Computed values

molybdenite (moly disulfide) in P63/mmc, Re-on-Mo substitution (Re_Mo); r²SCAN (remark: the donor level of Re_Mo is probably too deep); (+/0) defect level above the top of the valence band 0.81 eV
hexagonal lanthanum sesquioxide, interstitial O adjacent to a H interstitial defect (O_i–H_i); PBE0 (remark: the host may rearrange around H_i–O_i(-3); H_i–O_i(-3) may not be converged); (−/3−) defect level above the top of the valence band 4.06 eV